crystal & functional & remark & segregation energy relative to the most stable site in bulk Ir (negative = favourable) [eV] \\
\hline
O diffusion along the Σ9 (114)[1-10] symmetric tilt grain boundary in fcc Ir & PBEsol & the same calculation in r2SCAN missed its lab check & -1.56 \\